In6P3As2Sb (P-4m2) by LDA -> computed gap between the highest occupied and lowest unoccupied levels 0.000 eV
Se (C2), substitutional Bi dopant (Bi_Se) (site 1 of 2), under +2% of biaxial strain in the (11-20) plane, 4.17% Bi by PBEsol -> computed gap between the highest occupied and lowest unoccupied levels 0.000 eV
Sb2SeTe2 (R3m), neutral Te monovacancy (V_Te) (3-fold site), 35-atom cell by HSE06@PBE -> computed gap between the highest occupied and lowest unoccupied levels 0.155 eV
CrReO4 (P-43m), Bi incorporated on the Cr sublattice (Bi_Cr), 1 in 8 by r2SCAN -> computed gap between the highest occupied and lowest unoccupied levels 0.200 eV